crystal; symmetry; system; functional; remark; result
Si in place of one Ti atom 4.7 Å below the Si-terminated C54-TiSi2(111) surface; -; axes a < b < c; rev-vdW-DF2; "this method missed its lab check on pure metals; the clean surface is partly reconstructed"; formation energy of substitutional Si on the Ti site (referenced to the elemental solids) 4.05 eV
the gas-phase reaction TeH(OMe) → Te + MeOH; -; -; PBE0-D3(BJ); -; "imaginary frequency of the transition state (absolute value) 1481 cm-1; Te···H separation in the TS structure for the bond undergoing scission 1.754 angstrom; Te···O separation in the TS structure for the bond undergoing scission 2.140 angstrom; RTS(O-H) for bond formation 1.393 angstrom"
bilayer of a-HfO2 on top of a-InGaZn4O7; -; "O atom (bonded to 3 Hf at 2.04 to 2.21 Å; 1.8 Å into the amorphous HfO2 from the interface) in a stack"; r2SCAN ΔSCF on HSE06 geometries; "atoms' shifts narrowly missed their lab check; one small model of the interface; includes this model's interface dipole"; ΔEB(O 1s) referenced to the average line position inside the a-InGaZn4O7 layer -0.47 eV
a free-standing (001) film of 6 cation layers cut from tetragonal (P42/nmc) Hf0.5Zr0.5O2; -; indexed on a 3.6 × 3.6 × 5.2 Å cell, Hf and Zr in alternate planes, with 1 NH3 taken up on each face per 26 Å² cell; r2SCAN on r2SCAN+rVV10 geometries; "not checked against measurements; the film left that phase as it relaxed, and what it became depends on the search; sensitive to the arrangement of H"; magnitude of the vacuum-level offset between the two faces 0.00 eV
NiNbSi; Pnma; r2SCAN structure, axes b < a < c; PBEsol + Boltzmann transport with a constant mean free path; "the same calculation in r2SCAN missed its lab check; a component's sign depends on the scattering that is assumed"; "ordinary Hall effect (OHE) coefficient in a weak a-axis magnetic field at 295 K (negative for electrons) 1.84 ×10⁻¹⁰ m³/C; ordinary low-field Hall coefficient RH for B ∥ b at 295 K (negative for electrons) -2.01 ×10⁻¹⁰ m³/C; low-field ordinary Hall coefficient RH at 295 K for B ∥ c -4.27 ×10⁻¹⁰ m³/C; orientationally averaged weak-field ordinary Hall coefficient at 295 K -1.48 ×10⁻¹⁰ m³/C"
GaAs; F-43m; ordered C-for-As substitution (1 per 8 As sites), neutral Ga8As7C cell of symmetry F-43m, in tension along [111], other stresses relaxed; DFT (r2SCAN); -; "σ_true (tension, ε = 1%) 1.25 GPa; σ_true (tension, ε = 2.5%) 3.06 GPa; σ_true (tension, ε = 5%) 6.01 GPa; σ_true (tension, ε = 7.5%) 8.64 GPa; σ_true (tension, ε = 10%) 10.8 GPa; σ_true (tension, ε = 12.5%) 11.9 GPa"
the aqueous cleavage of the Si-O bond of Si(OSiH3)2(NH2)-OSiH3 (a cluster model of silicon oxynitride) by water; -; 3 further explicit waters, in pure water, associative path; PBE0-D3(BJ)/SMD//B3LYP-D4; this method missed its lab check; "complexation free energy at 25 °C (reactant complex minus separated reactants) 19.4 kJ/mol; ΔG_TS1 vs. isolated reactants (Si–O bond making plus 3 H transfers, T = 25 °C) 74.9 kJ/mol; Gibbs free energy change for forming the intermediate adduct from the separated reactants at 25 °C -5.8 kJ/mol; ΔG(TS2, Si–O cleavage + H transfer) vs. separated reactants at 25 °C 68.0 kJ/mol; relative Gibbs energy of the post-reaction complex (25 °C, separated reactants as zero) 5.7 kJ/mol"
*CH2NH2 → *CHNH2 + *H on the Al/Ir-terminated IrAl(110) facet; -; -; harmonic transition-state theory on optB88-vdW//rev-vdW-DF2; the same calculation in rev-vdW-DF2 missed its lab check on barriers; "log10 of the forward rate coefficient in s⁻¹ at 200 °C 6.6; log10 of the forward rate coefficient in s⁻¹ at 300 °C 7.6; log10 of the forward rate coefficient in s⁻¹ at 400 °C 8.4; log₁₀(k_−1/s⁻¹), reverse step, per site with θ = 1 for each reacting adsorbate, T = 300 °C 3.6"
gas-phase reaction Co(MeCp)(cod) + NH3 → Co(NH2)(cod) + MeCpH; -; cod: 1,5-cyclooctadiene; transition-state theory on CCSD(T)//PBE0-D3(BJ); "not checked against measurements; the saddle lies below the separated products; a ground state's spin is unsure; the products need a change of spin; the barrier from the reactants' complex may be much higher"; "log10(k′/s⁻¹), with k′ the pseudo-first-order rate constant at 100 Pa co-reactant and 200 °C -22.4; log10(k′/s⁻¹), with k′ the pseudo-first-order rate constant at 100 Pa co-reactant and 300 °C -18.0; log10(k′/s⁻¹), with k′ the pseudo-first-order rate constant at 100 Pa co-reactant and 400 °C -14.9"
In-Ga-Zn oxide (amorphous, 2:1:3 metal atomic ratio); -; "Ga atom (bonded to 4 O; to 5 O without the defect; 2.57 Å from the defect) at an O vacancy (charge +2; the missing O was bonded to 1 In, 1 Ga and 2 Zn; nearest metals Zn at 2.1 Å, Zn at 2.1 Å, In at 2.4 Å, Ga at 2.6 Å and In at 3.0 Å)"; DFT (r2SCAN); "not checked against measurements; a learned potential made the glass; without the cell's charged background, about 0.2 eV higher per unit of positive charge; with the core hole its sign may differ"; "Ga 1s BE shift (initial state only) vs. mean Ga BE of the defect-free film -0.09 eV; initial-state gallium 1s core-electron binding energy minus that of the same atom without the defect -0.14 eV"
alpha-Al2O3; R-3c; Cl on O's site next to interstitial H, charge 0, C1 symmetry, local vibrational mode: the 3rd highest of 3, a bend or wag of H across its bonds to Al and Al; DFT (r2SCAN); -; "fraction of the mode's kinetic energy localized on the defect's H atom 0.93; angle between the c axis and the displacement of the defect H atom 89 deg"
Sb5/W(110); -; lowest flat-lying form; r2SCAN+rVV10; -; "shortest Sb-Sb distance in the cluster 3.13 angstrom; min. distance to a surface tungsten atom 2.67 angstrom; Q_Bader of the cluster -1.06 e; net Hirshfeld spin moment of the cluster 0.0 Bohr magnetons; cluster–support adhesion energy, E_adh (gas-phase cluster fixed in the adsorbed geometry as reference, positive for binding) 18.61 eV"